DD-PBE0 on HSE06 geometries predicts that a Ga vacancy (V_{Ga}) in zinc-blende gallium(III) arsenide (F-43m, no. 216) (charge 0, spin 3/2, about C3v symmetry, nucleus: As with 4 Ga at 2.45 to 2.47 Å, 6.9 Å from the atom with the most spin, mean of 6 alike) (remark: the isotropic part lacks core polarization) has a ⁷⁵As isotropic hyperfine coupling constant a_iso of 3.67 MHz and a ⁷⁵As anisotropic hyperfine constant b (A∥ = a + 2b) of 5.87 MHz.